{"compound": "SrLaCu4Si4", "space_group": "Cmmm", "method": "PET-OMAD-S (machine-learned potential)", "K0 [GPa]": 96}